Simulation summary

| crystal | space group | method | remark | result |
|---|---|---|---|---|
| P-3m1 PtTe2(0001) on P4/mcc TaTe4(100) | - | r2SCAN+rVV10 | - | work of separation (WoS) 0.389 J m-2; minimum interfacial distance 3.36 angstrom; CPD -0.453 eV |
| Zn(0001)/AgInTe$_{2}$(110) | - | r2SCAN+rVV10 with HSE06 band edges | this method failed a lab check: a barrier's change between two metals on one substrate | n-type SBH 0.256 eV; p-type SBH 0.541 eV |
| I4/mmm Pt2Si(101) on P41212 TeO2(100) | - | r2SCAN+rVV10 | this method failed a lab check: work of separation | work of separation (WoS) 0.512 J m-2 |
| TiN(100)/NaNO$_{3}$(11$\bar{2}$0) | - | r2SCAN+rVV10 | this method failed a lab check: work of separation | work of separation (WoS) 1.10 J m-2 |
| amorphous ZrO$_{2}$ with a Bi$_{3}$Ir overlayer | - | DFT (r2SCAN) | a learned potential made the glass; this method failed a lab check: effective work function on HfO₂ | Φ$_{m}$,eff 4.32 eV |
| BaO(100) covered by CaS(100), lattice match 2 | - | r2SCAN+rVV10 with HSE06 band edges | - | VBO (film − the substrate) -0.0648 eV; CBO (film − the substrate) 0.104 eV |
| P63/mmc WS2(0001) on Pnma MoO3(100) | - | r2SCAN+rVV10 | - | work of separation (WoS) 0.238 J m-2; minimum interfacial distance 3.10 angstrom; interfacial dipole -1.22 eV |
| luzonite Ga$_{0.75}$Al$_{0.25}$As | - | DFT (r2SCAN) | - | ΔH$_{f}$ -0.49 eV atom⁻¹ |
| Pt(100)/AlInAs$_{2}$(001) [zincblende (100)] | - | r2SCAN+rVV10 | this method failed a lab check: work of separation | work of separation (WoS) 2.42 J m-2 |
| Pt(100)/ScN(100) | - | r2SCAN+rVV10 | - | minimum interfacial distance 2.09 angstrom; interfacial dipole 2.25 eV |
| Im-3m V(110) on I-42m Cu2WS4(001) | - | r2SCAN+rVV10 with HSE06 band edges | this method failed a lab check: a barrier's change between two metals on one substrate | n-type SBH 1.20 eV; p-type SBH 1.10 eV |
| AgAlO$_{2}$ | P6$_{3}$/mmc, hexagonal | DFT (r2SCAN) | - | ΔH$_{f}$ -2.18 eV atom⁻¹ |